First-principles data

| crystal | space group | system | functional | remark | result |
|---|---|---|---|---|---|
| C3 Hf3 N3 Ti2 Zr1 | P31m | - | rev-vdW-DF2 | doubtful: it includes the strain energy of another functional's geometry | energy relative to the composition-weighted average of HfZrCN and HfTiCN in their P3m1 forms 13.67 meV/atom |
| Zn2STe | R3m | Al substituting for Zn (next to 3 S and 1 Te), 1 in 14 | DFT-PBEsol | - | ΔE_sub 0.71 eV |